DFT results

DD-r2SCAN gives a titanium interstitial (Ti_{i}) in baddeleyite-type HfO2 (net magnetization 1 μB (q = -1), 0 μB (q = -2)) (remark: the host also self-traps holes; such values missed their lab check) a vertical emission energy for radiative hole capture at charge state -2 of 5.37 eV.